{"compound": "KNiSnO₄", "space_group": "#5", "method": "a learned potential, harmonic, on a structure that the potential relaxed and DFT didn't", "minimum optical mode frequency at Γ from a machine-learning force field (MLFF, imaginary modes negative) [cm^-1]": 79, "maximum phonon frequency at Γ from a machine-learned interatomic potential (no NAC) [cm^-1]": 618, "lowest vibrational wavenumber among modes that double the unit cell (machine-learned force field, negative when imaginary) [cm^-1]": 30, "largest imaginary phonon frequency from a machine-learning potential (given as negative, 0 if none) [cm^-1]": 0, "highest phonon frequency from a machine-learned interatomic potential [cm^-1]": 641, "mean phonon frequency ⟨ω⟩ (MLIP) [cm^-1]": 357}